Calculated properties

When the (1 0 1) facet of In₂MgPo₄ (I4̄2m, tetragonal) (17.1 Å thick film) is calculated with HSE06, the computed Eg (direct) is 0.919 eV.

When the (11-20) surface of Hg2Zn3Te5 (R3m) (8.8 Å film) is calculated with HSE06, the computed Eg (direct) is 1.918 eV.

We ran HISS on CaHOF (Pmn21) and found that its computed Eg (direct) is 7.910 eV.

We ran HSE06 on a (112̄0) slab of IrKS₂ (roughly 11 angstroms thick, using the ordered phase's crystallographic axes, outermost potassium atoms replaced by cesium) and found that its computed Eg (direct) is 1.374 eV.

We ran TASK on the (0 1 0) facet of Mg₃S₂Se (Immm, orthorhombic) (13.2 Å thick film) and found that its computed Eg (direct) is 4.619 eV.

When AgSScSe₂Sr (Cmcm, orthorhombic) is calculated with HISS, the computed Eg (direct) is 2.695 eV.

When the (0 1 0) facet of Br₂CaH₂O₂Pb (Cm, monoclinic) (9.7 Å thick film) is calculated with LDA, the computed Eg (direct) is 2.906 eV.

We ran PBEsol on CaAl2Se4 (I422) and found that its computed Eg (direct) is 2.777 eV.